Calculated properties

## GaSiO3 (P-31m), holes
HSE06 + SOC results
Seebeck coefficient at 300 K (doping 1e+18 per cm³): 471 μV/K
Seebeck coefficient at 300 K (doping 1e+19 per cm³): 277 μV/K
Seebeck coefficient at 300 K (doping 1e+20 per cm³): 110 μV/K
Seebeck coefficient at 300 K (doping 1e+21 per cm³): 53 μV/K

## monoclinic Zn2Si2SbAs3 (C2, no. 5), p-type transport
HSE06 + SOC results
Seebeck coefficient at 300 K (doping 1e+18 per cm³): 389 μV/K
Seebeck coefficient at 300 K (doping 1e+19 per cm³): 218 μV/K
Seebeck coefficient at 300 K (doping 1e+20 per cm³): 98 μV/K
Seebeck coefficient at 300 K (doping 1e+21 per cm³): 39 μV/K

## SrBi2Ta2O9 (I4/mmm), electrons
HSE06 + SOC results
Seebeck coefficient at 300 K (doping 1e+18 per cm³): -530 μV/K
Seebeck coefficient at 300 K (doping 1e+19 per cm³): -335 μV/K
Seebeck coefficient at 300 K (doping 1e+20 per cm³): -158 μV/K
Seebeck coefficient at 300 K (doping 1e+21 per cm³): -26 μV/K

## monoclinic CaMo2O7 (P21, no. 4), free carriers (electrons)
r2SCAN + SOC results
remark: The electrons are so heavy that they may hop rather than move in bands, which the calculation assumes
Seebeck coefficient at 300 K (doping 1e+18 per cm³): -741 μV/K
Seebeck coefficient at 300 K (doping 1e+19 per cm³): -542 μV/K
Seebeck coefficient at 300 K (doping 1e+20 per cm³): -345 μV/K
Seebeck coefficient at 300 K (doping 1e+21 per cm³): -153 μV/K